DFT results

- Na2ScSbS4 [P2/m]: DFT-PBEsol min. optical phonon freq. at Γ (imag. as negative) 79.88 cm-1, average high-frequency dielectric constant 8.017, n<sub>avg</sub> (long-wavelength limit, mean over directions) 2.832
- Cs<sub>4</sub>Si<sub>2</sub>As<sub>3</sub>P [Cm, #8]: r2SCAN+D4 (remark: doubtful: it includes the strain energy of another functional's geometry) energy relative to the composition-weighted average of Cs<sub>2</sub>SiP<sub>2</sub> and Cs<sub>2</sub>SiAs<sub>2</sub> in their Ibam forms 1.000 meV per atom
- IrCd<sub>2</sub> [Fm-3m, #225]: N12-SX density of states within about 0.2 eV of the Fermi energy 0.337 states/eV per atom, average Fermi velocity 7.454 10⁵ m/s
- Ge<sub>2</sub>Sn<sub>5</sub>C [Amm2, #38]: DFT-r2SCAN mass per unit volume 5.710 g/cm³, mean nearest-neighbour distance 2.379 angstrom, unit-cell edge length a 4.191 angstrom, lattice parameter b 7.335 angstrom, length of lattice vector c 14.21 angstrom, average distance from Sn to its 2 nearest neighbors 2.645 angstrom